{"formula": "Pt5TlP", "sg": "P4/mmm", "case": "r2SCAN structure", "xc": "PBEsol + Boltzmann transport with a constant relaxation time", "remark": "the same calculation in r2SCAN missed its lab check on Hall coefficients for a constant mean free path; a component's sign depends on the scattering that is assumed", "weak-field ordinary Hall coefficient at 295 K with the magnetic field along the a axis [×10⁻¹⁰ m³/C]": 6.33, "ordinary part of the weak-field Hall coefficient at 295 K for H//c (RH < 0 if electron-like) [×10⁻¹⁰ m³/C]": 10.2, "directional mean of the ordinary Hall coefficient for ωcτ ≪ 1 at 295 K (RH < 0 for electrons) [×10⁻¹⁰ m³/C]": 7.60}
{"formula": "Zr3Al4C6", "sg": "R-3m", "case": "r2SCAN structure", "xc": "PBEsol + Boltzmann transport with a constant mean free path", "remark": "the same calculation in r2SCAN missed its lab check; a component's sign depends on the scattering that is assumed; may not be converged; so anisotropic that a polycrystal's value can lie far from the mean", "weak-field ordinary Hall coefficient at 295 K with the magnetic field along the a axis [×10⁻¹⁰ m³/C]": 9.81, "ordinary part of the weak-field Hall coefficient at 295 K for H//c (RH < 0 if electron-like) [×10⁻¹⁰ m³/C]": 2.38, "directional mean of the ordinary Hall coefficient for ωcτ ≪ 1 at 295 K (RH < 0 for electrons) [×10⁻¹⁰ m³/C]": 7.33}
{"formula": "LuPdSn", "sg": "P-62m", "case": "r2SCAN structure", "xc": "HSE06 + Boltzmann transport with a constant relaxation time", "remark": "the same calculation in r2SCAN missed its lab check on Hall coefficients for a constant mean free path; so anisotropic that a polycrystal's value can lie far from the mean", "weak-field ordinary Hall coefficient at 295 K with the magnetic field along the a axis [×10⁻¹⁰ m³/C]": 1.40, "ordinary part of the weak-field Hall coefficient at 295 K for H//c (RH < 0 if electron-like) [×10⁻¹⁰ m³/C]": 33.6, "directional mean of the ordinary Hall coefficient for ωcτ ≪ 1 at 295 K (RH < 0 for electrons) [×10⁻¹⁰ m³/C]": 12.1}
{"formula": "Mg3TiNi2", "sg": "Fd-3m", "case": "r2SCAN structure", "xc": "HSE06 + Boltzmann transport with a constant mean free path", "remark": "the same calculation in r2SCAN missed its lab check", "ordinary low-field Hall coefficient RH at 295 K (negative for electrons) [×10⁻¹⁰ m³/C]": 2.66}
{"formula": "YMgGa", "sg": "P-62m", "case": "r2SCAN structure", "xc": "PBEsol + Boltzmann transport with a constant relaxation time", "remark": "the same calculation in r2SCAN missed its lab check on Hall coefficients for a constant mean free path; the mean Hall coefficient's sign depends on the scattering that is assumed; so anisotropic that a polycrystal's value can lie far from the mean", "weak-field ordinary Hall coefficient at 295 K with the magnetic field along the a axis [×10⁻¹⁰ m³/C]": -32.8, "ordinary part of the weak-field Hall coefficient at 295 K for H//c (RH < 0 if electron-like) [×10⁻¹⁰ m³/C]": 166, "directional mean of the ordinary Hall coefficient for ωcτ ≪ 1 at 295 K (RH < 0 for electrons) [×10⁻¹⁰ m³/C]": 33.5}
{"formula": "B2 PdBe", "sg": "Pm-3m", "case": "r2SCAN structure", "xc": "LAK + Boltzmann transport with a constant mean free path", "remark": "the same calculation in r2SCAN missed its lab check; the lattice has imaginary phonons at 295 K in one or more functionals; the mean Hall coefficient's sign depends on the scattering that is assumed", "ordinary low-field Hall coefficient RH at 295 K (negative for electrons) [×10⁻¹⁰ m³/C]": -0.762}
{"formula": "A15 V3Ir", "case": "r2SCAN structure", "xc": "PBEsol + Boltzmann transport with a constant relaxation time", "remark": "the same calculation in r2SCAN missed its lab check on Hall coefficients for a constant mean free path; the mean Hall coefficient's sign depends on the scattering that is assumed", "ordinary low-field Hall coefficient RH at 295 K (negative for electrons) [×10⁻¹⁰ m³/C]": -0.188}
{"formula": "Sc5Pt9Si7", "sg": "P-6", "case": "r2SCAN structure", "xc": "HSE06 + Boltzmann transport with a constant relaxation time", "remark": "the same calculation in r2SCAN missed its lab check on Hall coefficients for a constant mean free path; so anisotropic that a polycrystal's value can lie far from the mean", "weak-field ordinary Hall coefficient at 295 K with the magnetic field along the a axis [×10⁻¹⁰ m³/C]": 22.1, "ordinary part of the weak-field Hall coefficient at 295 K for H//c (RH < 0 if electron-like) [×10⁻¹⁰ m³/C]": -34.6, "directional mean of the ordinary Hall coefficient for ωcτ ≪ 1 at 295 K (RH < 0 for electrons) [×10⁻¹⁰ m³/C]": 3.18}
{"formula": "RhB", "sg": "P63/mmc", "case": "r2SCAN structure", "xc": "PBEsol + Boltzmann transport with a constant mean free path", "remark": "the same calculation in r2SCAN missed its lab check; a component's sign depends on the scattering that is assumed", "weak-field ordinary Hall coefficient at 295 K with the magnetic field along the a axis [×10⁻¹⁰ m³/C]": 1.32, "ordinary part of the weak-field Hall coefficient at 295 K for H//c (RH < 0 if electron-like) [×10⁻¹⁰ m³/C]": 0.605, "directional mean of the ordinary Hall coefficient for ωcτ ≪ 1 at 295 K (RH < 0 for electrons) [×10⁻¹⁰ m³/C]": 1.08}
{"formula": "D024 TiPd3", "case": "r2SCAN structure", "xc": "PBEsol + Boltzmann transport with a constant mean free path", "remark": "the same calculation in r2SCAN missed its lab check", "weak-field ordinary Hall coefficient at 295 K with the magnetic field along the a axis [×10⁻¹⁰ m³/C]": 3.07, "ordinary part of the weak-field Hall coefficient at 295 K for H//c (RH < 0 if electron-like) [×10⁻¹⁰ m³/C]": 11.2, "directional mean of the ordinary Hall coefficient for ωcτ ≪ 1 at 295 K (RH < 0 for electrons) [×10⁻¹⁰ m³/C]": 5.80}
{"formula": "BaZn5", "sg": "Cmcm", "case": "r2SCAN structure, axes c < b < a", "xc": "r2SCAN + Boltzmann transport with a constant relaxation time", "remark": "this method missed its lab check on Hall coefficients for a constant mean free path", "weak-field ordinary Hall coefficient at 295 K with the magnetic field along the a axis [×10⁻¹⁰ m³/C]": 5.96, "ordinary Hall effect (OHE) coefficient in a weak b-axis magnetic field at 295 K (negative for electrons) [×10⁻¹⁰ m³/C]": 2.11, "ordinary part of the weak-field Hall coefficient at 295 K for H//c (RH < 0 if electron-like) [×10⁻¹⁰ m³/C]": -1.89, "directional mean of the ordinary Hall coefficient for ωcτ ≪ 1 at 295 K (RH < 0 for electrons) [×10⁻¹⁰ m³/C]": 2.06}
{"formula": "A15 Nb3Al", "sg": "Pm-3n", "case": "r2SCAN structure", "xc": "HSE06 + Boltzmann transport with a constant relaxation time", "remark": "the same calculation in r2SCAN missed its lab check on Hall coefficients for a constant mean free path; the lattice has imaginary phonons at 295 K in one or more functionals", "ordinary low-field Hall coefficient RH at 295 K (negative for electrons) [×10⁻¹⁰ m³/C]": -0.553}
{"formula": "Sc5Pd4Si6", "sg": "Immm", "case": "r2SCAN structure, axes a < b < c", "xc": "r2SCAN with spin–orbit coupling + Boltzmann transport with a constant mean free path", "remark": "the same calculation in r2SCAN missed its lab check; so anisotropic that a polycrystal's value can lie far from the mean", "weak-field ordinary Hall coefficient at 295 K with the magnetic field along the a axis [×10⁻¹⁰ m³/C]": -5.72, "ordinary Hall effect (OHE) coefficient in a weak b-axis magnetic field at 295 K (negative for electrons) [×10⁻¹⁰ m³/C]": 6.10, "ordinary part of the weak-field Hall coefficient at 295 K for H//c (RH < 0 if electron-like) [×10⁻¹⁰ m³/C]": 11.4, "directional mean of the ordinary Hall coefficient for ωcτ ≪ 1 at 295 K (RH < 0 for electrons) [×10⁻¹⁰ m³/C]": 3.93}
{"formula": "C15 LaOs2", "sg": "Fd-3m", "case": "r2SCAN structure", "xc": "LAK + Boltzmann transport with a constant relaxation time", "remark": "the same calculation in r2SCAN missed its lab check on Hall coefficients for a constant mean free path", "ordinary low-field Hall coefficient RH at 295 K (negative for electrons) [×10⁻¹⁰ m³/C]": 1.40}
{"formula": "MgNiGe", "sg": "Pnma", "case": "r2SCAN structure, axes b < a < c", "xc": "r2SCAN + Boltzmann transport with a constant relaxation time", "remark": "this method missed its lab check on Hall coefficients for a constant mean free path; the mean Hall coefficient's sign depends on the scattering that is assumed; so anisotropic that a polycrystal's value can lie far from the mean", "weak-field ordinary Hall coefficient at 295 K with the magnetic field along the a axis [×10⁻¹⁰ m³/C]": 2.30, "ordinary Hall effect (OHE) coefficient in a weak b-axis magnetic field at 295 K (negative for electrons) [×10⁻¹⁰ m³/C]": 0.902, "ordinary part of the weak-field Hall coefficient at 295 K for H//c (RH < 0 if electron-like) [×10⁻¹⁰ m³/C]": 1.80, "directional mean of the ordinary Hall coefficient for ωcτ ≪ 1 at 295 K (RH < 0 for electrons) [×10⁻¹⁰ m³/C]": 1.67}
{"formula": "BaCu2Ga", "sg": "R-3m", "case": "r2SCAN structure", "xc": "PBEsol + Boltzmann transport with a constant mean free path", "remark": "the same calculation in r2SCAN missed its lab check; so anisotropic that a polycrystal's value can lie far from the mean", "weak-field ordinary Hall coefficient at 295 K with the magnetic field along the a axis [×10⁻¹⁰ m³/C]": 0.780, "ordinary part of the weak-field Hall coefficient at 295 K for H//c (RH < 0 if electron-like) [×10⁻¹⁰ m³/C]": 3.92, "directional mean of the ordinary Hall coefficient for ωcτ ≪ 1 at 295 K (RH < 0 for electrons) [×10⁻¹⁰ m³/C]": 1.83}
{"formula": "NbNiP2", "sg": "Pnma", "case": "r2SCAN structure, axes b < a < c", "xc": "HSE06 + Boltzmann transport with a constant relaxation time", "remark": "the same calculation in r2SCAN missed its lab check on Hall coefficients for a constant mean free path", "weak-field ordinary Hall coefficient at 295 K with the magnetic field along the a axis [×10⁻¹⁰ m³/C]": 12.1, "ordinary Hall effect (OHE) coefficient in a weak b-axis magnetic field at 295 K (negative for electrons) [×10⁻¹⁰ m³/C]": 1.93, "ordinary part of the weak-field Hall coefficient at 295 K for H//c (RH < 0 if electron-like) [×10⁻¹⁰ m³/C]": 0.675, "directional mean of the ordinary Hall coefficient for ωcτ ≪ 1 at 295 K (RH < 0 for electrons) [×10⁻¹⁰ m³/C]": 4.91}
{"formula": "Ni2P", "sg": "P-62m", "case": "r2SCAN structure", "xc": "LAK + Boltzmann transport with a constant relaxation time", "remark": "the same calculation in r2SCAN missed its lab check on Hall coefficients for a constant mean free path; a component's sign depends on the scattering that is assumed", "weak-field ordinary Hall coefficient at 295 K with the magnetic field along the a axis [×10⁻¹⁰ m³/C]": 1.76, "ordinary part of the weak-field Hall coefficient at 295 K for H//c (RH < 0 if electron-like) [×10⁻¹⁰ m³/C]": -0.290, "directional mean of the ordinary Hall coefficient for ωcτ ≪ 1 at 295 K (RH < 0 for electrons) [×10⁻¹⁰ m³/C]": 1.07}
{"formula": "YAlSi", "sg": "Cmcm", "case": "r2SCAN structure, axes a < c < b", "xc": "HSE06 + Boltzmann transport with a constant mean free path", "remark": "the same calculation in r2SCAN missed its lab check; the mean Hall coefficient's sign depends on the scattering that is assumed; so anisotropic that a polycrystal's value can lie far from the mean", "weak-field ordinary Hall coefficient at 295 K with the magnetic field along the a axis [×10⁻¹⁰ m³/C]": -0.764, "ordinary Hall effect (OHE) coefficient in a weak b-axis magnetic field at 295 K (negative for electrons) [×10⁻¹⁰ m³/C]": -0.250, "ordinary part of the weak-field Hall coefficient at 295 K for H//c (RH < 0 if electron-like) [×10⁻¹⁰ m³/C]": 5.84, "directional mean of the ordinary Hall coefficient for ωcτ ≪ 1 at 295 K (RH < 0 for electrons) [×10⁻¹⁰ m³/C]": 1.61}
{"formula": "Li2IrGa", "sg": "F-43m", "case": "r2SCAN structure", "xc": "PBEsol + Boltzmann transport with a constant relaxation time", "remark": "the same calculation in r2SCAN missed its lab check on Hall coefficients for a constant mean free path; the mean Hall coefficient's sign depends on the scattering that is assumed", "ordinary low-field Hall coefficient RH at 295 K (negative for electrons) [×10⁻¹⁰ m³/C]": 0.189}
{"formula": "parkerite-type Ni3Bi2Se2", "case": "r2SCAN structure, axes c < b < a", "xc": "r2SCAN + Boltzmann transport with a constant relaxation time", "remark": "this method missed its lab check on Hall coefficients for a constant mean free path", "directional mean of the ordinary Hall coefficient for ωcτ ≪ 1 at 295 K (RH < 0 for electrons) [×10⁻¹⁰ m³/C]": 3.62}
{"formula": "TiCuGe", "sg": "Pnma", "case": "r2SCAN structure, axes b < a < c", "xc": "LAK + Boltzmann transport with a constant mean free path", "remark": "the same calculation in r2SCAN missed its lab check", "weak-field ordinary Hall coefficient at 295 K with the magnetic field along the a axis [×10⁻¹⁰ m³/C]": 1.20, "ordinary Hall effect (OHE) coefficient in a weak b-axis magnetic field at 295 K (negative for electrons) [×10⁻¹⁰ m³/C]": 4.64, "ordinary part of the weak-field Hall coefficient at 295 K for H//c (RH < 0 if electron-like) [×10⁻¹⁰ m³/C]": 1.42, "directional mean of the ordinary Hall coefficient for ωcτ ≪ 1 at 295 K (RH < 0 for electrons) [×10⁻¹⁰ m³/C]": 2.42}
{"formula": "Ti6Si2B", "sg": "P-62m", "case": "r2SCAN structure", "xc": "r2SCAN + Boltzmann transport with a constant mean free path", "remark": "this method missed its lab check; so anisotropic that a polycrystal's value can lie far from the mean", "weak-field ordinary Hall coefficient at 295 K with the magnetic field along the a axis [×10⁻¹⁰ m³/C]": 1.88, "ordinary part of the weak-field Hall coefficient at 295 K for H//c (RH < 0 if electron-like) [×10⁻¹⁰ m³/C]": 9.76, "directional mean of the ordinary Hall coefficient for ωcτ ≪ 1 at 295 K (RH < 0 for electrons) [×10⁻¹⁰ m³/C]": 4.50}
{"formula": "HfBeSi", "sg": "P63/mmc", "case": "r2SCAN structure", "xc": "r2SCAN with spin–orbit coupling + Boltzmann transport with a constant mean free path", "remark": "the same calculation in r2SCAN missed its lab check; a component's sign depends on the scattering that is assumed", "weak-field ordinary Hall coefficient at 295 K with the magnetic field along the a axis [×10⁻¹⁰ m³/C]": 38.3, "ordinary part of the weak-field Hall coefficient at 295 K for H//c (RH < 0 if electron-like) [×10⁻¹⁰ m³/C]": -7.32, "directional mean of the ordinary Hall coefficient for ωcτ ≪ 1 at 295 K (RH < 0 for electrons) [×10⁻¹⁰ m³/C]": 23.1}